With r2SCAN+rVV10, we obtain for wurtzite AlN with Be on 25% of the cation sites and Ti on 25% of the cation sites (stress-free, one quasi-random Al24Be12Ti12N48 cell, uniform polarization reversal through the layered hexagonal structure) an average volume per cation in the transition-state structure of 19.30 Å³, a c/a at the transition state of 1.306 and a calculated band gap Eg (at the transition state) of 0.51 eV. Calculations on CH₂C(O)CHCC/Rh(100) with rev-vdW-DF2 yield a nearest-neighbour C_ads–Rh_surf distance of 1.98 Å, a nearest-neighbour O_ads–Rh_surf distance of 2.02 Å, a r_max(C–C), adsorbate-internal bonds of 1.49 Å, a longest C–H bond in the adsorbed species of 1.10 Å and a C–O bond length in the adsorbate of 1.32 Å. With HSE06 on r2SCAN geometries, we obtain for an In atom (bonded to 5 O; 2.95 Å from the defect) at interstitial H (charge +1; as a hydroxyl; nearest metals Ga at 2.2 Å, Ga at 2.5 Å, In at 2.7 Å, In at 2.8 Å and Ga at 2.8 Å) in a-InGaO (In:Ga = 2:1) (remark: such values missed their lab check, which had only other elements; a learned potential made the glass) a ¹¹⁵In quadrupolar coupling constant C_Q of -139 MHz. Calculations on an O atom (bonded to 1 In and 2 Ga; 3.37 Å from the defect) at interstitial H (charge -1; as a hydroxyl; nearest metals Ga at 2.5 Å, In at 2.6 Å, Ga at 2.8 Å, In at 2.9 Å and Ga at 2.9 Å) in a-InGaO (In:Ga = 1:2) with HSE06 on r2SCAN geometries (remark: such values missed their lab check; a learned potential made the glass; metals trap two of the electrons, and in HSE06 such forms are almost never as stable as charge +1; includes a lasting rearrangement of the glass) yield an electric quadrupole coupling constant C_Q of the O-17 nucleus of 5.96 MHz. Calculations on Zn on Ga's site in Ga3AlP4 (P-43m) (an ordered alloy) with hybrid DFT (HSE06) yield a dNN(Zn–P) at q = -1 of 2.37 Å and a distance of the Zn atom from the lattice site, charge -1 of 0.00 Å. With PBEsol on r2SCAN geometries, we obtain for dissolved Nb in Mo3Si (Pm-3n) (rich limits set by the pure elements or spontaneous vacancies, ignoring other compounds) (remark: the same calculation in r2SCAN missed its lab check) an equilibrium Ea for Mo-vacancy-assisted diffusion from the ground-state site, Mo-rich of 5.55 eV and an equilibrium activation energy Q for diffusion via Mo vacancies in the Si-rich limit, measured from its lowest-energy site of 5.06 eV. Calculations on the gas-phase ligand exchange Ga(CH3)3 + Si(CH3)3(N(CH3)2) → Ga(N(CH3)2)(CH3)2 + Si(CH3)4 with r2SCAN-D4//ωB97X-D3(BJ) (remark: not checked against measurements) yield an activation enthalpy at 298 K relative to the separated reactants on the singlet surface of 100.5 kJ/mol. With r2SCAN on HSE06 geometries, we obtain for a substitutional Ni impurity at the B site (NiB) in c-BN (charge +1, spin 1, about Cs symmetry) a summed spin population Σρ(B) of 0.04 electrons, a summed spin population Σρ(N) of 0.76 electrons and a summed spin population Σρ(Ni) of 1.21 electrons. Calculations on the reaction PH2C(CH3)3(g) → PHC(CH3)3* + H* (dissociative adsorption; PHC(CH3)3 goes to the In atom and H to the Sb atom) at two bonded surface atoms (bare In and bare Sb) on clean InSb (110) facet (1.80 nm² cell) with rev-vdW-DF2//r2SCAN+rVV10 (remark: not checked against measurements) yield an adsorption energy of the reactant before it reacts (negative values mean binding) of -0.87 eV and an E(product) − E(separated reactants) of -0.20 eV. With r2SCAN molecular dynamics, we obtain for the recoil ejection of HCl from the surface of α-quartz SiO2(0001) with 9.7 geminal silanols per nm², then modified (added HCl: 4.2 per nm²) (kick along the outward normal to the group HCl as a whole, which has no covalent bonds to the surface and whose H lies 0.93 Å below the highest atom, 1.44 nm² cell at 0 K, one trajectory after a recoil of 0.381 eV) (remark: may be off, as the trajectory didn't conserve energy well) a Δz of HCl at 35.8 fs of 0.50 Å, a Δz of HCl at 74.8 fs of 1.02 Å, a Δz of HCl at 113.8 fs of 1.51 Å, a Δz of HCl at 157.3 fs of 2.01 Å, a Δz of HCl at 203.8 fs of 2.51 Å and a Δz of HCl at 254.8 fs of 3 Å. With ωB97M-V/SMD//B3LYP-D4 with no outer waters, we obtain for the aqueous conversion of [Pb(C3H4N2)2(H2O)2]²⁺ (distorted seesaw, singlet, ligand bound by 2 ring N, protonated at ring N ×2) to [Pb(C3H4N2)2(H2O)3]²⁺ (square pyramidal, singlet, ligand bound by 2 ring N, protonated at ring N ×2) (balanced by liquid water; ligand, in any protonation state: imidazole) (remark: not checked against measurements) a standard Gibbs energy difference (products − reactants) at 25 °C of 4.3 kJ/mol. Calculations on a substitutional F impurity at the N site (FN) in sinoite (Si₂ON₂) (with the pure elements as reservoirs) with rev-vdW-DF2 with HSE06 band edges (remark: not checked against measurements) yield a midgap formation energy of 1.08 eV. With DFT (r2SCAN), we obtain for a Ga atom (bonded to 4 O; 3.95 Å from the defect) at an O vacancy holding one H (charge +1; as H on metal; the missing O was bonded to 2 Ga and 1 Zn; nearest metals Ga at 1.7 Å, Ga at 2.2 Å, Zn at 2.7 Å, Ga at 2.9 Å and Ga at 3.5 Å) in amorphous InGaZnO_x (In/Ga/Zn molar ratio 1/4/1) (remark: such values missed their lab check; a learned potential made the glass) a ⁷¹Ga quadrupolar coupling constant C_Q of 13.3 MHz and an electric field gradient asymmetry parameter of 0.74. With DFT (r2SCAN), we obtain for a near-interface H interstitial at coherently strained Al₀.₅Ga₀.₅N on GaN(0001) (6.3 Å into the Al0.5Ga0.5N from interface 1, the Ga face, (0001), of GaN against Al0.5Ga0.5N, bonded to 1 Ga + 1 N at charge +1, bonded to 1 Al + 2 Ga at charge -1) (remark: one site in one model; one charge is only metastable; the H stays a proton, with its electrons on the stack's own atoms; its depth differs with its charge; the same calculation in HSE06 missed its lab check) a Fermi level position above the GaN VBM where the stable charge state changes between +1 and 0 of 3.10 eV. With LAK ΔSCF on r2SCAN geometries, we obtain for a Ga atom (neighbours O at 1.88, 1.89, 1.93 and 1.98 Å; H at 1.68 Å; nearest metal Ga at 2.78 Å; 1.68 Å from the defect) at interstitial H (charge -1; as H on metal; nearest metals Ga at 1.7 Å, Ga at 1.8 Å, Ga at 2.8 Å, Ga at 3.0 Å and Ga at 3.6 Å) in amorphous Ga-Zn oxide (Ga:Zn = 5:1) (remark: not checked against measurements; a learned potential made the glass; usually not the lowest form at this charge; includes a lasting rearrangement of the glass; without the cell's charged background, about 0.2 eV higher per unit of positive charge) a XPS chemical shift ΔEb of the Ga 2p level relative to its mean in the defect-free film of -0.34 eV. With HSE06 ΔSCF, we obtain for a Si atom (bonded to 1 O at 1.76 Å and 3 C at 1.81 Å; 0.0 Å from the defect's centre; 0.6 Å into the 4H-SiC from the interface) at a Si dangling bond (backed by three C) (charge +1; 0.6 Å into the 4H-SiC from the interface) in a stack of SiO₂ layer on the 4H-SiC(11̄00) surface (remark: atoms' shifts narrowly missed their lab check; one small model of the interface; the frozen core made Si's shifts 12% too large in test molecules) a ΔEB(Si 2p) relative to the mean EB inside the 4H-SiC without the defect of 1.71 eV. With r2SCAN+rVV10, we obtain for V single atom on free-standing 1H-phase MoS₂ monolayer with one Nb dopant occupying one Mo site (where it lands) a QTAIM charge of V of 1.07 e, a Hirshfeld spin population of V, N↑ − N↓ of 3.14 Bohr magnetons, a net spin magnetization of 4 Bohr magnetons, a shortest V-S distance of 2.35 Å and a shortest V-Nb distance of 2.97 Å. Calculations on an N atom (bonded to 2 C and Mo) of intact adsorbed Mo(NMe2)4 on pristine Mo(110) (coverage 0.89 per nm²) with PBEsol ΔSCF on r2SCAN+rVV10 geometries (remark: not checked against measurements; partly dissociated, with a bond stretched by over 18%) yield a core-level N 1s binding-energy shift (relative to N bonded to 2 C and Mo in gaseous Mo(NMe2)4, after adding the adsorbate-free surface's work function) of -0.40 eV. With DFT (r2SCAN), we obtain for monoclinic P21/c ZrO₂ co-doped with Ca (6.25%) and Mo (6.25%) on the cation sublattice (stress-free, one quasi-random Zr28Ca2Mo2O64 cell) a direction-averaged clamped-strain static permittivity of 22.2, a smallest principal static relative permittivity, strain-clamped of 17.7, an intermediate principal static dielectric constant (strain-clamped) of 23.8 and a highest principal static relative permittivity at constant strain of 25.2. Calculations on H₃O⁺-assisted cleavage of the Sc–O bond by HF in water for the Sc(OH)F(H₂O)-OSc(OH)₂(H₂O) cluster model of Sc₂O₃ (3 further explicit waters, etchant at 1 mol/L, its parts already together, a path on which the metal first binds the new group) with ωB97M-V/SMD//B3LYP-D4 (remark: this method missed its lab check; the change with temperature is unreliable; another path, with a much lower barrier, may be taken instead; the metal has fewer neighbors than in many solids, so may react far more easily than its film; the metal may hold too few waters; ωB97M-V's barriers on metals are below measured ones; forms with a further bridge, which can be much lower, were left out) yield a ΔG‡ at 80 °C (maximum rise in G from the reactants or any prior minimum) of 43.4 kJ/mol and a log10 of the Eyring rate constant per bond (s⁻¹) at 80 °C and 1 M preassociated etchant of 6.4. Calculations on a regular Hf atom (as a self-trapping site) near the interface of amorphous HfO2 on amorphous InGaZn4O7 (3.4 Å into the amorphous HfO2 from interface 2, at a site bonded to 6 O) with TASK (remark: one site in one model; shallow levels aren't counted) yield a q for E_VBM ≤ EF ≤ E_CBM in a-InGaZn₄O₇ of 0.00 e. Calculations on the protonolysis reaction ZrCl₄(g) + CH₃CH₂OH(g) → Zr(CH₃CH₂O)Cl₃(g) + HCl(g) with ωB97X-D3(BJ) yield a length of the reacting Zr–Cl bond in the first reactant of 2.31 Å, a Mayer bond order of the first reactant's reacting zirconium–chlorine bond of 1.12, a Hirshfeld atomic charge on zirconium in reactant 1 of 0.63 e, a H–O bond length (reacting bond, second reactant) of 0.96 Å and a Mayer bond order in reactant 2 of the H–O bond involved in the reaction of 0.98. Calculations on an interstitial Cl atom (Clᵢ) in CuAl (C2/m) (having pushed one Cu off its site, cell with β = 125°) with r2SCAN + defect scattering theory (remark: not checked against measurements; less reliable, as a host atom has left its site) yield an average residual resistivity per at.% over crystal directions, dilute limit of 26.4 μΩ cm per at.%, an a-axis residual resistivity per atomic percent in the dilute limit of 32.9 μΩ cm per at.%, a Δρ0,b/c in the dilute limit of 22.2 μΩ cm per at.% and a residual resistivity increase per at.% of defects along [001], dilute limit of 23.8 μΩ cm per at.%. Calculations on the formation of C* and H* from surface-bound CH on the (111) facet of Ir with preadsorbed N at an areal density of 3.9 nm⁻² (1.03 nm² cell) with optB88-vdW//rev-vdW-DF2 (remark: the same calculation in rev-vdW-DF2 missed its lab check on clean surfaces' barriers) yield an Ea from the adsorbed reactant of 1.33 eV, a reverse activation barrier from the separately adsorbed products of 0.58 eV and a coverage-induced shift of the transition-state energy from its clean-surface value, both relative to the gas phase of 0.59 eV.